First-principles data

LaPdPtSi2 (space group P4/nmm) was studied in DFT-r2SCAN, where its E_form equals -1.10 eV/atom.
Within r²SCAN+U, BaCo2Si2O7 (space group C2/c) is found to have an E_form of -2.61 eV/atom.
Nb2Mn4Ga3C3 (space group C2/c) was studied in DFT-r2SCAN, where its E_form equals -0.30 eV/atom.
Within r²SCAN+U, gammaII-lithium iron silicate is found to have an E_form of -2.49 eV/atom.
Within DFT-r2SCAN, YHfAl (space group P4/nmm) is found to have an E_form of -0.27 eV/atom.
LaAuSnTe3 (space group Cmcm) was studied in r²SCAN+rVV10, where its E_form equals -0.81 eV/atom.
Within DFT-r2SCAN, MgPd2Ga2 (space group P4/mbm) is found to have an E_form of -0.56 eV/atom.
YMgAl4 (space group P-3m1) was studied in DFT-r2SCAN, where its E_form equals -0.29 eV/atom.
CaAgF3 (space group Pnma) was studied in DFT-r2SCAN, where its E_form equals -2.94 eV/atom.
Within DFT-r2SCAN, Cs3Tl2PuO6 (space group C2/m) is found to have an E_form of -1.77 eV/atom.
Within DFT-r2SCAN, Cs8ZrMo6O24 (space group C2/m) is found to have an E_form of -2.39 eV/atom.
Within DFT-r2SCAN, Fe4NiRh5 (space group P4/mmm) is found to have an E_form of -0.18 eV/atom.
Within r²SCAN+rVV10, RbAt2F (space group P4/mmm) is found to have an E_form of -1.37 eV/atom.
Within r²SCAN+rVV10, BaSr5S6 (space group C2/m) is found to have an E_form of -2.47 eV/atom.
Within DFT-r2SCAN, Zr2Ru5Si3 (space group Cmc21) is found to have an E_form of -0.74 eV/atom.
Lu2CBr2 (space group P-3m1) was studied in r²SCAN+rVV10, where its E_form equals -1.55 eV/atom.
Ti3Cu4Ge4 (space group Immm) was studied in DFT-r2SCAN, where its E_form equals -0.33 eV/atom.
C20H28Na2O26Zn (space group C2/m) was studied in r²SCAN+rVV10, where its E_form equals -0.92 eV/atom.
Within DFT-r2SCAN, AgAu4Sn (space group C2/m) is found to have an E_form of -0.02 eV/atom.
Within r²SCAN+rVV10, Ag3SnSe2S2 (space group C2) is found to have an E_form of -0.21 eV/atom.
Li4Co3O7 (space group P-1) was studied in r²SCAN+U, where its E_form equals -1.69 eV/atom.
BaTm2ZnO5 (space group Pnma) was studied in DFT-r2SCAN, where its E_form equals -3.24 eV/atom.
CuZrVS4 (space group Imma) was studied in DFT-r2SCAN, where its E_form equals -1.29 eV/atom.
Within DFT-r2SCAN, ScHfCuZn (space group F-43m) is found to have an E_form of -0.20 eV/atom.